DFT results

The (100) surface plane of tetragonal ZrTiO4 (zirconium titanate) (space group No. 119) (5.8 Å film) was studied in PBEsol (remark: doubtful: it includes the strain energy of another functional's geometry), where its surface energy σ equals 0.87 J/m^2.

Within SevenNet-l3i5 (machine-learned potential), the (010) surface of TiAl2 (space group Cmmm) (6.0 Å film) is found to have a surface energy σ of 1.52 J/m^2.

L10 CuNi(110) (8.7 Å film) was studied in PET-OMat-S (machine-learned potential), where its surface energy σ equals 2.04 J/m^2.

Within MACE-MPA-0 (machine-learned potential), trigonal Al3 As1 Sb2(11-20) (space group No. 156) (6.4 Å film) is found to have a surface energy σ of 0.49 J/m^2.

Within PET-OMAD-S (machine-learned potential), trigonal B1 Ga1 P2(11-20) (space group No. 156) (7.0 Å film) is found to have a surface energy σ of 0.73 J/m^2.

orthorhombic Ag2 Al4 Pd1 Zn1(010) (space group No. 38) (7.4 Å film) was studied in PBE (remark: doubtful: it includes the strain energy of another functional's geometry), where its surface energy σ equals 0.90 J/m^2.

Within r2SCAN, tetragonal Hg5 Se4 Te1(100) (space group No. 119) (8.8 Å film) is found to have a surface energy σ of 0.16 J/m^2.

orthorhombic B1 Co1 Fe1(110) (space group No. 69) (7.2 Å film) was studied in PBE, where its surface energy σ equals 2.54 J/m^2.

When the (110) surface of InP (F-43m) is measured, the surface energy is 0.86 J/m² ((110) face, fracture surface energy). zinc-blende indium phosphide(110) (space group No. 216) (8.3 Å film) was studied in MACE-MPA-0 (machine-learned potential), where its surface energy σ equals 0.56 J/m^2.

rhombohedral Al1 Ga1 P1 Sb1(11-20) (space group No. 160) (8.2 Å film) was studied in PBEsol, where its surface energy σ equals 0.61 J/m^2.

CsCl-type ruthenium aluminide(110) (8.4 Å film) was studied in PBEsol, where its surface energy σ equals 2.53 J/m^2.

Within RPBE, the (111) surface plane of cubic NiSi2 (nickel disilicide) (space group No. 225) (12.4 Å film) (remark: doubtful: it includes the strain energy of another functional's geometry) is found to have a surface energy σ of 0.94 J/m^2.

Within PBEsol, tetragonal N5 Ta4(001) (space group No. 87) (6.4 Å film) is found to have a surface energy σ of 1.64 J/m^2.

In experiments on TaC (phase not stated), the mean surface energy is 1.29 J/m² (1373 K). Within PBEsol, WC-type tantalum carbide(11-20) (9.1 Å film) is found to have a surface energy σ of 2.85 J/m^2.

trigonal Br1 Cl1 Li2(11-20) (space group No. 156) (16.0 Å film) was studied in PBEsol, where its surface energy σ equals 0.19 J/m^2.

rhombohedral C2 Si1 W1(11-20) (space group No. 160) (6.2 Å film) was studied in PBE, where its surface energy σ equals 1.93 J/m^2.

Within PBEsol, the (001) surface of rock-salt YN (space group Fm-3m) (9.8 Å film) (remark: doubtful: it includes the strain energy of another functional's geometry) is found to have a surface energy σ of 1.15 J/m^2.

rock-salt zirconium nitride(001) (space group No. 225) (11.4 Å film) was studied in WC (remark: doubtful: it includes the strain energy of another functional's geometry), where its surface energy σ equals 1.64 J/m^2.

rutile-type iridium oxide(100) (9.1 Å film) was studied in BLYP, where its surface energy σ equals 1.84 J/m^2.

The (110) surface plane of orthorhombic Si2N2O (disilicon dinitride oxide) (space group No. 36) (14.1 Å film) was studied in r2SCAN, where its surface energy σ equals 2.03 J/m^2.

The (110) surface of B2 NiMn (space group Pm-3m) (8.1 Å film) was studied in revPBE (remark: doubtful: it includes the strain energy of another functional's geometry), where its surface energy σ equals 1.82 J/m^2.

Within LDA, the (110) surface plane of cubic AlSb (aluminum antimonide) (space group No. 216) (19.5 Å film) is found to have a surface energy σ of 0.71 J/m^2.

tetragonal hafnium oxide(100) (12.6 Å film) was studied in PBEsol (remark: doubtful: it includes the strain energy of another functional's geometry), where its surface energy σ equals 1.50 J/m^2.

Within r2SCAN, rhombohedral Rh1 Ru1(11-20) (space group No. 166) (8.1 Å film) (remark: doubtful: it includes the strain energy of another functional's geometry) is found to have a surface energy σ of 2.83 J/m^2.